Task: estimate the HISS result for V_O near the a-Al2O3/a-InGaZn4O7 interface (1.0 Å from interface 1 on the amorphous InGaZn4O7 side) (remark: one site in one model; a metastable level in HSE06; the same calculation in HSE06 missed its lab check).
Answer: defect level (+1/0) above EV of a-InGaZn4O7 2.27 eV

Q: What does HISS give for a near-interface Zn vacancy with added H in an amorphous HfO2/amorphous InGaZn4O7 stack (2.2 Å from interface 1 on the amorphous InGaZn4O7 side) (remark: one site in one model; the passivant doesn't stay bonded at the defect; the defect moves or rebonds away from this site; includes a wider rearrangement of the stack; the same calculation in HSE06 missed its lab check)?
A: The defect level (+3/+2) above EV of a-InGaZn4O7 is 1.49 eV.